Relaxed structures from a DFT study of the etch step (*O)2SiF2 + CF3(g) → (*O)SiF2(CF3) + *O• (CF3• breaking the Si-O back bond, from the Si side; once the site has reacted with 1 HF) on α-cristobalite SiO2(101) with 4.9 F per nm²

They can include metastable forms, forms that only their symmetry keeps from distorting, and reference structures, such as a clean host or a free molecule. Many lattices were held, and may come from another functional. Learned potentials proposed many of the starting structures, and made any amorphous part.

A slab (1 C, 12 F, 9 H, 56 O and 32 Si atoms, net moment 1 μB), relaxed in r2SCAN+rVV10 with the first 40 atoms held:
110
Lattice="12.8567 0 0 -2.0524 12.6918 0 0 0 25" pbc="T T F"
H 7.08 2.814 6
H 3.353 5.987 6
H -0.375 9.16 6
H 8.755 12.333 6
H 1.73 0.184 6.474
H 10.859 3.357 6.474
H 7.132 6.53 6.474
H 3.405 9.703 6.474
O 5.86 1.102 7.332
O 2.133 4.275 7.332
O 11.262 7.448 7.332
O 7.535 10.621 7.332
Si 6.589 2.542 7.355
Si 2.862 5.715 7.355
Si -0.866 8.888 7.355
Si 8.264 12.061 7.355
Si 2.254 0.295 7.843
O 9.267 0.518 7.774
Si 11.383 3.467 7.843
O 5.539 3.691 7.774
Si 7.656 6.64 7.843
O 1.812 6.864 7.774
Si 3.929 9.813 7.843
O 10.941 10.037 7.774
O 0 2.816 7.898
O 9.129 5.989 7.898
O 5.402 9.162 7.898
O 1.675 12.335 7.898
Si 5.232 0.017 8.345
O 2.383 1.84 8.29
Si 1.505 3.19 8.345
O 11.512 5.013 8.29
Si 10.634 6.363 8.345
O 7.785 8.186 8.29
Si 6.907 9.536 8.345
O 4.058 11.358 8.29
O 7.806 2.577 8.414
O 4.078 5.75 8.414
O 0.351 8.923 8.414
O 9.481 12.096 8.414
Si 9.103 1.718 8.847
Si 5.378 4.892 8.848
Si 1.651 8.067 8.844
Si 10.781 11.239 8.846
O 10.407 2.673 8.867
O 6.684 5.844 8.868
O 2.955 9.02 8.869
O -0.771 12.194 8.869
O 5.267 0.647 9.833
O 1.534 3.815 9.836
O 10.664 6.993 9.834
O 6.92 10.175 9.831
O 8.892 1.129 10.333
O 5.18 4.304 10.338
O 1.443 7.486 10.335
O 10.59 10.652 10.337
O 5.818 8.26 11.243
Si 4.694 0.402 11.316
O 0.166 2.12 11.285
Si 0.939 3.54 11.31
O 9.311 5.323 11.313
Si 10.098 6.738 11.323
Si 6.368 9.792 11.296
O 2.001 11.617 11.389
O 3.542 1.494 11.641
O -0.092 4.713 11.706
O 9.075 7.914 11.731
O 5.148 10.788 11.673
Si 9.49 1.308 11.821
Si 5.758 4.383 11.847
Si 2.064 7.623 11.821
Si -1.673 10.829 11.832
O 10.938 0.608 11.926
O 7.244 3.747 11.915
O 3.545 6.981 11.855
O -0.19 10.191 11.918
O 9.678 2.874 12.197
O -1.545 12.386 12.242
Si 12.449 1.013 12.306
Si 8.749 4.184 12.3
Si 5.067 7.287 12.283
O 2.194 9.167 12.28
O 5.862 0.636 12.396
O 2.133 3.553 12.4
O 5.874 5.904 12.371
O 11.313 6.758 12.388
O 7.562 9.933 12.379
Si 1.325 10.518 12.352
H 4.774 10.636 12.551
Si 3.427 2.664 12.753
O 4.761 3.559 12.802
Si -0.234 5.907 12.783
O 1.084 6.831 12.824
Si 8.886 9.115 12.795
O 10.185 10.066 12.839
O 8.491 0.602 12.862
Si 7.023 0.528 13.484
F 5.078 8.001 13.691
F 12.504 1.611 13.761
F 8.792 4.747 13.77
F 1.361 11.072 13.825
F 3.239 2.019 14.17
F -0.433 5.309 14.218
F 8.686 8.525 14.235
F 4.815 11.852 14.253
F 6.848 1.688 14.527
C 9.657 2.577 15.631
F 9.811 1.258 15.664
F 10.821 3.192 15.701
F 8.838 2.984 16.579

A slab (1 C, 12 F, 9 H, 56 O and 32 Si atoms, net moment 1 μB), relaxed in r2SCAN+rVV10 with the first 40 atoms held:
110
Lattice="12.8567 0 0 -2.0524 12.6918 0 0 0 25" pbc="T T F"
H 7.08 2.814 6
H 3.353 5.987 6
H -0.375 9.16 6
H 8.755 12.333 6
H 1.73 0.184 6.474
H 10.859 3.357 6.474
H 7.132 6.53 6.474
H 3.405 9.703 6.474
O 5.86 1.102 7.332
O 2.133 4.275 7.332
O 11.262 7.448 7.332
O 7.535 10.621 7.332
Si 6.589 2.542 7.355
Si 2.862 5.715 7.355
Si -0.866 8.888 7.355
Si 8.264 12.061 7.355
Si 2.254 0.295 7.843
O 9.267 0.518 7.774
Si 11.383 3.467 7.843
O 5.539 3.691 7.774
Si 7.656 6.64 7.843
O 1.812 6.864 7.774
Si 3.929 9.813 7.843
O 10.941 10.037 7.774
O 0 2.816 7.898
O 9.129 5.989 7.898
O 5.402 9.162 7.898
O 1.675 12.335 7.898
Si 5.232 0.017 8.345
O 2.383 1.84 8.29
Si 1.505 3.19 8.345
O 11.512 5.013 8.29
Si 10.634 6.363 8.345
O 7.785 8.186 8.29
Si 6.907 9.536 8.345
O 4.058 11.358 8.29
O 7.806 2.577 8.414
O 4.078 5.75 8.414
O 0.351 8.923 8.414
O 9.481 12.096 8.414
Si 9.104 1.718 8.846
Si 5.378 4.892 8.847
Si 1.65 8.067 8.844
Si 10.78 11.238 8.845
O 10.407 2.675 8.866
O 6.684 5.843 8.867
O 2.955 9.018 8.867
O -0.772 12.193 8.867
O 5.264 0.644 9.834
O 1.528 3.814 9.836
O 10.656 6.988 9.837
O 6.925 10.174 9.829
O 8.902 1.122 10.33
O 5.176 4.304 10.337
O 1.439 7.483 10.332
O 10.587 10.645 10.332
O 5.819 8.25 11.229
Si 4.678 0.398 11.312
O 0.153 2.126 11.292
Si 0.931 3.542 11.309
O 9.304 5.33 11.341
Si 10.092 6.744 11.329
Si 6.358 9.786 11.288
O 1.978 11.615 11.375
O 3.53 1.495 11.631
O 5.124 10.775 11.64
O -0.098 4.719 11.7
O 9.073 7.926 11.731
Si 9.486 1.302 11.823
Si 5.754 4.378 11.846
O 3.543 6.98 11.85
Si 2.061 7.621 11.818
Si -1.68 10.827 11.828
O 7.239 3.741 11.912
O -0.203 10.176 11.921
O 10.935 0.604 11.954
O 9.671 2.868 12.191
O -1.54 12.386 12.224
Si 12.451 1.011 12.314
Si 8.742 4.176 12.311
Si 5.066 7.284 12.274
O 2.189 9.168 12.273
Si 1.312 10.515 12.344
O 5.838 0.623 12.403
O 2.127 3.558 12.396
O 5.869 5.9 12.369
O 11.313 6.77 12.387
O 7.543 9.934 12.379
H 4.714 10.604 12.497
Si 3.419 2.662 12.747
O 8.47 0.59 12.846
O 4.755 3.554 12.797
Si -0.239 5.911 12.78
O 1.083 6.829 12.822
Si 8.873 9.126 12.795
O 10.17 10.08 12.837
Si 7.008 0.481 13.478
F 5.079 8.007 13.678
F 12.535 1.595 13.773
F 8.778 4.707 13.791
F 1.356 11.071 13.816
F 3.228 2.017 14.164
F -0.44 5.309 14.214
F 8.679 8.532 14.235
F 4.799 11.776 14.2
F 6.835 1.595 14.569
F 8.187 11.64 15.077
F 10.114 1.086 15.491
C 7.451 12.611 15.599
F 7.124 12.347 16.846

A slab (1 C, 12 F, 9 H, 56 O and 32 Si atoms, net moment 1 μB), relaxed in r2SCAN+rVV10 with the first 40 atoms held:
110
Lattice="12.8567 0 0 -2.0524 12.6918 0 0 0 25" pbc="T T F"
H 7.08 2.814 6
H 3.353 5.987 6
H -0.375 9.16 6
H 8.755 12.333 6
H 1.73 0.184 6.474
H 10.859 3.357 6.474
H 7.132 6.53 6.474
H 3.405 9.703 6.474
O 5.86 1.102 7.332
O 2.133 4.275 7.332
O 11.262 7.448 7.332
O 7.535 10.621 7.332
Si 6.589 2.542 7.355
Si 2.862 5.715 7.355
Si -0.866 8.888 7.355
Si 8.264 12.061 7.355
Si 2.254 0.295 7.843
O 9.267 0.518 7.774
Si 11.383 3.467 7.843
O 5.539 3.691 7.774
Si 7.656 6.64 7.843
O 1.812 6.864 7.774
Si 3.929 9.813 7.843
O 10.941 10.037 7.774
O 0 2.816 7.898
O 9.129 5.989 7.898
O 5.402 9.162 7.898
O 1.675 12.335 7.898
Si 5.232 0.017 8.345
O 2.383 1.84 8.29
Si 1.505 3.19 8.345
O 11.512 5.013 8.29
Si 10.634 6.363 8.345
O 7.785 8.186 8.29
Si 6.907 9.536 8.345
O 4.058 11.358 8.29
O 7.806 2.577 8.414
O 4.078 5.75 8.414
O 0.351 8.923 8.414
O 9.481 12.096 8.414
Si 9.102 1.715 8.849
Si 5.377 4.892 8.847
Si 1.65 8.065 8.845
Si 10.779 11.238 8.846
O 10.407 2.672 8.867
O 6.682 5.844 8.867
O 2.954 9.019 8.867
O -0.774 12.194 8.867
O 5.251 0.643 9.84
O 1.553 3.842 9.823
O 10.664 7.007 9.828
O 6.923 10.183 9.824
O 8.902 1.119 10.338
O 5.177 4.292 10.334
O 1.446 7.47 10.33
O 10.585 10.641 10.331
O 5.757 8.332 11.244
Si 4.69 0.307 11.31
O 0.302 2.099 11.281
Si 1.014 3.547 11.314
O 9.349 5.334 11.328
Si 10.116 6.757 11.325
Si 6.34 9.849 11.291
O 1.894 11.567 11.254
O 5.154 10.899 11.624
O -0.048 4.679 11.747
O 9.087 7.927 11.738
O 11.038 0.632 11.824
Si 9.572 1.305 11.792
O 3.651 1.432 11.828
Si 5.806 4.401 11.821
Si 2.075 7.606 11.815
Si -1.673 10.798 11.826
O 7.287 3.763 11.856
O 3.553 6.959 11.85
O -0.218 10.099 11.918
O 9.723 2.871 12.168
O -1.477 12.353 12.221
Si 12.539 0.995 12.275
Si 8.784 4.173 12.285
O 5.922 5.939 12.297
Si 5.071 7.3 12.271
O 2.2 9.154 12.258
Si 1.301 10.484 12.295
O 5.886 0.415 12.437
O 2.243 3.574 12.361
O 11.349 6.765 12.367
O 7.536 9.952 12.38
H 4.94 11.029 12.558
Si 3.512 2.701 12.827
O 4.849 3.585 12.826
Si -0.216 5.901 12.792
O 1.106 6.816 12.829
Si 8.863 9.132 12.794
O 10.157 10.088 12.84
O 8.655 0.562 12.886
F 12.561 1.579 13.735
F 5.089 7.954 13.705
F 1.364 11.104 13.74
F 8.808 4.684 13.773
F -0.443 5.329 14.234
F 8.655 8.537 14.231
F 3.27 2.179 14.284
Si 8.143 0.259 14.361
F 5.313 11.575 14.388
F 7.228 1.395 14.931
F 8.489 11.875 14.973
C 9.659 0.078 15.497
F 10.312 1.258 15.596
F 7.313 12.36 16.742

A slab (1 C, 12 F, 9 H, 56 O and 32 Si atoms, net moment 1 μB), relaxed in r2SCAN+rVV10 with the first 40 atoms held:
110
Lattice="12.8567 0 0 -2.0524 12.6918 0 0 0 25" pbc="T T F"
H 7.08 2.814 6
H 3.353 5.987 6
H -0.375 9.16 6
H 8.755 12.333 6
H 1.73 0.184 6.474
H 10.859 3.357 6.474
H 7.132 6.53 6.474
H 3.405 9.703 6.474
O 5.86 1.102 7.332
O 2.133 4.275 7.332
O 11.262 7.448 7.332
O 7.535 10.621 7.332
Si 6.589 2.542 7.355
Si 2.862 5.715 7.355
Si -0.866 8.888 7.355
Si 8.264 12.061 7.355
Si 2.254 0.295 7.843
O 9.267 0.518 7.774
Si 11.383 3.467 7.843
O 5.539 3.691 7.774
Si 7.656 6.64 7.843
O 1.812 6.864 7.774
Si 3.929 9.813 7.843
O 10.941 10.037 7.774
O 0 2.816 7.898
O 9.129 5.989 7.898
O 5.402 9.162 7.898
O 1.675 12.335 7.898
Si 5.232 0.017 8.345
O 2.383 1.84 8.29
Si 1.505 3.19 8.345
O 11.512 5.013 8.29
Si 10.634 6.363 8.345
O 7.785 8.186 8.29
Si 6.907 9.536 8.345
O 4.058 11.358 8.29
O 7.806 2.577 8.414
O 4.078 5.75 8.414
O 0.351 8.923 8.414
O 9.481 12.096 8.414
Si 9.101 1.715 8.848
Si 5.377 4.891 8.849
Si 1.65 8.065 8.845
Si 10.779 11.238 8.846
O 10.407 2.672 8.867
O 6.683 5.844 8.867
O 2.954 9.019 8.868
O -0.774 12.195 8.867
O 5.253 0.644 9.84
O 1.554 3.842 9.823
O 10.661 7.004 9.83
O 6.927 10.179 9.826
O 8.9 1.116 10.335
O 5.182 4.294 10.337
O 1.448 7.469 10.331
O 10.585 10.642 10.331
O 1.905 11.561 11.248
Si 4.699 0.301 11.31
O 0.312 2.091 11.277
Si 1.02 3.54 11.313
O 9.351 5.328 11.33
Si 10.118 6.75 11.329
O 5.776 8.323 11.258
Si 6.35 9.844 11.294
O 5.161 10.892 11.624
O 11.045 0.63 11.807
Si 9.579 1.302 11.784
O 3.657 1.42 11.835
Si 5.807 4.396 11.827
O -0.046 4.667 11.75
O 3.56 6.961 11.849
Si 2.079 7.603 11.815
O 9.089 7.918 11.75
Si -1.666 10.794 11.824
O 7.29 3.76 11.862
O -0.21 10.097 11.909
O 9.727 2.866 12.165
O -1.474 12.347 12.225
Si 12.543 0.989 12.269
Si 8.788 4.167 12.286
O 5.922 5.931 12.311
Si 5.076 7.295 12.279
O 2.202 9.149 12.263
Si 1.307 10.482 12.291
O 5.897 0.407 12.437
O 2.249 3.567 12.36
O 11.353 6.754 12.37
O 7.55 9.957 12.378
H 4.945 11.021 12.557
Si 3.515 2.692 12.83
O 4.854 3.574 12.829
Si -0.211 5.891 12.793
O 1.112 6.806 12.826
Si 8.871 9.13 12.799
O 10.172 10.076 12.839
O 8.667 0.556 12.88
F 12.555 1.578 13.728
F 5.089 7.948 13.714
F 1.367 11.11 13.733
F 8.819 4.673 13.776
F -0.436 5.32 14.236
F 8.656 8.549 14.24
F 3.269 2.172 14.286
Si 8.217 0.205 14.363
F 5.37 11.532 14.375
F 8.622 11.859 14.8
F 7.336 1.327 15.007
C 7.723 12.664 15.432
F 10.388 1.158 15.633
F 7.479 12.119 16.635

A slab (1 C, 12 F, 9 H, 56 O and 32 Si atoms, net moment 1 μB), relaxed in r2SCAN+rVV10 with the first 40 atoms held:
110
Lattice="12.8567 0 0 -2.0524 12.6918 0 0 0 25" pbc="T T F"
H 7.08 2.814 6
H 3.353 5.987 6
H -0.375 9.16 6
H 8.755 12.333 6
H 1.73 0.184 6.474
H 10.859 3.357 6.474
H 7.132 6.53 6.474
H 3.405 9.703 6.474
O 5.86 1.102 7.332
O 2.133 4.275 7.332
O 11.262 7.448 7.332
O 7.535 10.621 7.332
Si 6.589 2.542 7.355
Si 2.862 5.715 7.355
Si -0.866 8.888 7.355
Si 8.264 12.061 7.355
Si 2.254 0.295 7.843
O 9.267 0.518 7.774
Si 11.383 3.467 7.843
O 5.539 3.691 7.774
Si 7.656 6.64 7.843
O 1.812 6.864 7.774
Si 3.929 9.813 7.843
O 10.941 10.037 7.774
O 0 2.816 7.898
O 9.129 5.989 7.898
O 5.402 9.162 7.898
O 1.675 12.335 7.898
Si 5.232 0.017 8.345
O 2.383 1.84 8.29
Si 1.505 3.19 8.345
O 11.512 5.013 8.29
Si 10.634 6.363 8.345
O 7.785 8.186 8.29
Si 6.907 9.536 8.345
O 4.058 11.358 8.29
O 7.806 2.577 8.414
O 4.078 5.75 8.414
O 0.351 8.923 8.414
O 9.481 12.096 8.414
Si 9.102 1.718 8.846
Si 5.378 4.894 8.845
Si 1.649 8.066 8.846
Si 10.781 11.238 8.847
O 10.407 2.67 8.87
O 6.681 5.847 8.866
O 2.953 9.022 8.865
O -0.772 12.194 8.865
O 5.292 0.62 9.848
O 1.521 3.83 9.829
O 10.645 7.011 9.827
O 6.988 10.144 9.829
O 8.87 1.106 10.33
O 5.179 4.3 10.33
O 1.444 7.483 10.334
O 10.589 10.658 10.337
H 5.39 11.907 10.853
Si 4.667 0.482 11.335
O 0.107 2.21 11.312
Si 0.903 3.617 11.304
O 9.207 5.433 11.325
Si 10.032 6.825 11.308
Si 6.319 9.969 11.292
O 5.551 8.551 11.384
O 1.886 11.741 11.435
O 5.237 11.166 11.453
O 3.59 1.665 11.585
O -0.111 4.822 11.654
O 9.036 8.043 11.664
Si 9.46 1.376 11.822
Si 5.733 4.503 11.837
Si 2.011 7.682 11.837
Si -1.704 10.881 11.839
O 10.904 0.677 11.956
O 7.195 3.828 11.98
O 3.472 7.008 11.959
O -0.232 10.234 11.975
O 9.646 2.958 12.091
O 5.888 6.068 12.204
O 2.164 9.244 12.214
O -1.571 12.452 12.193
Si 12.423 1.073 12.318
Si 8.716 4.255 12.303
Si 4.986 7.394 12.349
O 5.83 0.686 12.424
O 2.086 3.636 12.403
O 11.229 6.821 12.391
O 7.494 10.041 12.398
Si 1.289 10.582 12.378
Si 3.419 2.795 12.734
O 4.698 3.767 12.825
Si -0.302 5.984 12.763
O 0.983 6.949 12.837
Si 8.825 9.209 12.77
O 10.121 10.161 12.843
O 8.447 0.719 12.877
Si 6.988 0.532 13.519
F 12.511 1.629 13.787
F 8.844 4.747 13.791
F 5.055 7.9 13.835
F 1.355 11.074 13.87
F 3.253 2.095 14.129
F -0.496 5.333 14.176
F 8.63 8.557 14.182
F 4.84 11.847 14.262
F 6.785 1.663 14.591
F 8.497 11.911 14.758
C 7.673 12.636 15.506
F 10.177 1.177 15.645
F 7.457 12.061 16.669

A slab (1 C, 12 F, 9 H, 56 O and 32 Si atoms, net moment 1 μB), relaxed in r2SCAN+rVV10 with the first 40 atoms held:
110
Lattice="12.8567 0 0 -2.0524 12.6918 0 0 0 25" pbc="T T F"
H 7.08 2.814 6
H 3.353 5.987 6
H -0.375 9.16 6
H 8.755 12.333 6
H 1.73 0.184 6.474
H 10.859 3.357 6.474
H 7.132 6.53 6.474
H 3.405 9.703 6.474
O 5.86 1.102 7.332
O 2.133 4.275 7.332
O 11.262 7.448 7.332
O 7.535 10.621 7.332
Si 6.589 2.542 7.355
Si 2.862 5.715 7.355
Si -0.866 8.888 7.355
Si 8.264 12.061 7.355
Si 2.254 0.295 7.843
O 9.267 0.518 7.774
Si 11.383 3.467 7.843
O 5.539 3.691 7.774
Si 7.656 6.64 7.843
O 1.812 6.864 7.774
Si 3.929 9.813 7.843
O 10.941 10.037 7.774
O 0 2.816 7.898
O 9.129 5.989 7.898
O 5.402 9.162 7.898
O 1.675 12.335 7.898
Si 5.232 0.017 8.345
O 2.383 1.84 8.29
Si 1.505 3.19 8.345
O 11.512 5.013 8.29
Si 10.634 6.363 8.345
O 7.785 8.186 8.29
Si 6.907 9.536 8.345
O 4.058 11.358 8.29
O 7.806 2.577 8.414
O 4.078 5.75 8.414
O 0.351 8.923 8.414
O 9.481 12.096 8.414
Si 9.103 1.717 8.847
Si 5.378 4.892 8.847
Si 1.65 8.067 8.844
Si 10.78 11.239 8.846
O 10.407 2.674 8.866
O 6.683 5.844 8.867
O 2.955 9.019 8.868
O -0.772 12.193 8.867
O 5.26 0.645 9.833
O 1.534 3.822 9.832
O 10.665 6.987 9.835
O 6.925 10.176 9.829
O 8.899 1.124 10.333
O 5.178 4.303 10.337
O 1.439 7.484 10.333
O 10.587 10.65 10.335
O 5.807 8.266 11.238
Si 4.684 0.413 11.316
O 0.162 2.127 11.273
Si 0.933 3.548 11.303
O 9.297 5.336 11.334
Si 10.091 6.746 11.323
Si 6.36 9.796 11.29
O 1.994 11.627 11.407
O 3.532 1.507 11.632
O 5.138 10.798 11.644
O -0.102 4.721 11.694
O 9.077 7.935 11.707
Si 9.492 1.309 11.823
Si 5.754 4.386 11.846
Si 2.058 7.623 11.819
Si -1.677 10.833 11.83
O 10.942 0.615 11.943
O 7.237 3.745 11.92
O 3.539 6.98 11.853
O -0.197 10.188 11.917
O 9.673 2.877 12.187
O -1.54 12.392 12.23
Si 12.458 1.021 12.304
Si 8.742 4.182 12.309
Si 5.061 7.29 12.278
O 2.189 9.169 12.273
O 5.856 0.665 12.389
O 2.123 3.566 12.396
O 5.873 5.91 12.361
O 11.306 6.768 12.388
O 7.551 9.938 12.376
Si 1.316 10.518 12.356
H 4.728 10.633 12.503
Si 3.417 2.674 12.748
O 4.75 3.571 12.801
Si -0.243 5.91 12.777
O 1.076 6.832 12.821
Si 8.88 9.124 12.784
O 10.175 10.081 12.838
O 8.486 0.6 12.861
Si 7.013 0.51 13.474
F 5.07 8.002 13.687
F 12.55 1.629 13.753
F 8.786 4.716 13.788
F 1.348 11.056 13.835
F 3.228 2.027 14.165
F -0.444 5.304 14.209
F 8.689 8.504 14.213
F 4.776 11.806 14.193
F 6.844 1.625 14.565
F 10.625 0.032 15.075
F 7.397 10.902 15.295
C 7.448 12.199 15.538
F 7.29 12.457 16.819

A slab (1 C, 12 F, 9 H, 56 O and 32 Si atoms, net moment 1 μB), relaxed in r2SCAN+rVV10 with the first 40 atoms held:
110
Lattice="12.8567 0 0 -2.0524 12.6918 0 0 0 25" pbc="T T F"
H 7.08 2.814 6
H 3.353 5.987 6
H -0.375 9.16 6
H 8.755 12.333 6
H 1.73 0.184 6.474
H 10.859 3.357 6.474
H 7.132 6.53 6.474
H 3.405 9.703 6.474
O 5.86 1.102 7.332
O 2.133 4.275 7.332
O 11.262 7.448 7.332
O 7.535 10.621 7.332
Si 6.589 2.542 7.355
Si 2.862 5.715 7.355
Si -0.866 8.888 7.355
Si 8.264 12.061 7.355
Si 2.254 0.295 7.843
O 9.267 0.518 7.774
Si 11.383 3.467 7.843
O 5.539 3.691 7.774
Si 7.656 6.64 7.843
O 1.812 6.864 7.774
Si 3.929 9.813 7.843
O 10.941 10.037 7.774
O 0 2.816 7.898
O 9.129 5.989 7.898
O 5.402 9.162 7.898
O 1.675 12.335 7.898
Si 5.232 0.017 8.345
O 2.383 1.84 8.29
Si 1.505 3.19 8.345
O 11.512 5.013 8.29
Si 10.634 6.363 8.345
O 7.785 8.186 8.29
Si 6.907 9.536 8.345
O 4.058 11.358 8.29
O 7.806 2.577 8.414
O 4.078 5.75 8.414
O 0.351 8.923 8.414
O 9.481 12.096 8.414
Si 9.104 1.717 8.848
Si 5.378 4.892 8.847
Si 1.65 8.067 8.844
Si 10.78 11.238 8.845
O 10.407 2.675 8.866
O 6.683 5.844 8.867
O 2.955 9.018 8.868
O -0.772 12.192 8.867
O 5.263 0.643 9.835
O 1.534 3.821 9.833
O 10.662 6.988 9.835
O 6.92 10.176 9.829
O 8.908 1.123 10.334
O 5.178 4.302 10.336
O 1.438 7.483 10.332
O 10.585 10.647 10.333
O 5.806 8.262 11.236
Si 4.683 0.403 11.315
O 0.161 2.124 11.272
Si 0.933 3.544 11.304
O 9.295 5.337 11.333
Si 10.092 6.745 11.325
Si 6.359 9.793 11.291
O 1.986 11.619 11.391
O 3.534 1.5 11.633
O -0.1 4.717 11.695
O 9.079 7.933 11.716
O 5.137 10.793 11.655
Si 9.494 1.312 11.826
Si 5.755 4.382 11.845
O 3.539 6.975 11.85
Si 2.059 7.619 11.818
Si -1.677 10.829 11.827
O 7.238 3.742 11.916
O -0.199 10.179 11.913
O 10.943 0.615 11.961
O 9.678 2.88 12.183
O -1.536 12.388 12.223
Si 12.463 1.018 12.308
Si 8.742 4.182 12.308
Si 5.061 7.286 12.276
O 2.189 9.165 12.272
Si 1.314 10.513 12.348
O 5.85 0.636 12.397
O 2.126 3.56 12.395
O 5.873 5.906 12.36
O 11.309 6.764 12.387
O 7.551 9.934 12.374
H 4.736 10.628 12.517
Si 3.419 2.668 12.748
O 4.753 3.564 12.799
Si -0.241 5.907 12.778
O 1.078 6.828 12.821
Si 8.879 9.125 12.789
O 10.175 10.081 12.839
O 8.482 0.609 12.86
Si 7.013 0.517 13.481
F 5.068 7.997 13.686
F 12.57 1.621 13.757
F 8.782 4.716 13.787
F 1.348 11.059 13.824
F 3.23 2.023 14.165
F -0.442 5.302 14.21
F 8.685 8.517 14.222
F 4.805 11.826 14.23
F 6.832 1.656 14.545
F 7.778 11.29 15.064
F 10.457 0.661 15.387
C 7.468 12.45 15.62
F 7.232 12.316 16.908

A slab (1 C, 12 F, 9 H, 56 O and 32 Si atoms, net moment 1 μB), relaxed in r2SCAN+rVV10 with the first 40 atoms held:
110
Lattice="12.8567 0 0 -2.0524 12.6918 0 0 0 25" pbc="T T F"
H 7.08 2.814 6
H 3.353 5.987 6
H -0.375 9.16 6
H 8.755 12.333 6
H 1.73 0.184 6.474
H 10.859 3.357 6.474
H 7.132 6.53 6.474
H 3.405 9.703 6.474
O 5.86 1.102 7.332
O 2.133 4.275 7.332
O 11.262 7.448 7.332
O 7.535 10.621 7.332
Si 6.589 2.542 7.355
Si 2.862 5.715 7.355
Si -0.866 8.888 7.355
Si 8.264 12.061 7.355
Si 2.254 0.294 7.843
O 9.266 0.518 7.774
Si 11.383 3.467 7.843
O 5.539 3.691 7.774
Si 7.656 6.64 7.843
O 1.812 6.864 7.774
Si 3.929 9.813 7.843
O 10.942 10.037 7.774
O 0 2.816 7.898
O 9.129 5.989 7.898
O 5.402 9.162 7.898
O 1.675 12.335 7.898
Si 5.232 0.017 8.345
O 2.383 1.84 8.29
Si 1.505 3.19 8.345
O 11.512 5.013 8.29
Si 10.634 6.363 8.345
O 7.785 8.186 8.29
Si 6.907 9.536 8.345
O 4.058 11.358 8.29
O 7.806 2.577 8.414
O 4.078 5.75 8.414
O 0.351 8.923 8.414
O 9.48 12.096 8.414
Si 9.102 1.715 8.85
Si 5.377 4.891 8.848
Si 1.65 8.065 8.845
Si 10.779 11.238 8.846
O 10.407 2.672 8.868
O 6.682 5.844 8.868
O 2.955 9.019 8.868
O -0.774 12.195 8.868
O 5.257 0.646 9.839
O 1.554 3.843 9.823
O 10.664 7.009 9.828
O 6.929 10.184 9.823
O 8.9 1.117 10.338
O 5.176 4.293 10.334
O 1.449 7.47 10.331
O 10.589 10.64 10.332
O 5.77 8.329 11.246
Si 4.704 0.311 11.312
O 0.319 2.102 11.298
Si 1.027 3.551 11.318
O 9.367 5.331 11.336
Si 10.124 6.758 11.328
Si 6.348 9.849 11.29
O 1.907 11.571 11.253
O 5.156 10.894 11.618
O 9.091 7.923 11.746
O 11.049 0.633 11.802
Si 9.581 1.3 11.786
O 3.664 1.433 11.834
O 7.297 3.765 11.842
Si 5.815 4.401 11.818
O -0.033 4.683 11.755
O 3.562 6.962 11.845
Si 2.085 7.61 11.813
Si -1.664 10.796 11.825
O -0.206 10.102 11.912
O 9.728 2.864 12.169
O -1.47 12.35 12.222
Si 12.545 0.991 12.276
Si 8.792 4.168 12.284
O 5.93 5.937 12.296
Si 5.08 7.299 12.27
O 2.212 9.158 12.253
Si 1.311 10.488 12.291
O 5.903 0.416 12.436
O 2.264 3.583 12.357
O 11.363 6.773 12.363
O 7.545 9.957 12.377
H 4.937 11.021 12.55
Si 3.526 2.704 12.83
O 4.868 3.582 12.831
Si -0.204 5.908 12.795
O 1.119 6.823 12.833
Si 8.87 9.134 12.796
O 10.169 10.082 12.839
O 8.675 0.548 12.885
F 12.546 1.564 13.741
F 5.096 7.95 13.705
F 1.373 11.107 13.737
F 8.805 4.673 13.774
F -0.438 5.342 14.238
F 8.656 8.547 14.235
F 3.276 2.188 14.287
Si 8.193 0.199 14.359
F 5.336 11.53 14.36
F 8.575 11.822 14.824
F 7.309 1.327 14.989
C 7.678 12.632 15.453
F 10.358 1.113 15.681
F 7.406 12.074 16.644
